{"compound": "zinc-blende gallium(III) arsenide", "space_group": "F-43m", "system": "hydrogen–tin defect pair (H_i–Sn_Ga), charge 0, atom: As with 3 Ga at 2.45 Å and 1 Sn at 2.83 Å, 2.8 Å from the defect", "method": "PBEsol ΔSCF on r2SCAN geometries", "remark": "such values missed their lab check; one k-point can split like atoms by about 0.3 eV", "As 3d XPS chemical shift relative to the defect-free host [eV]": -0.22}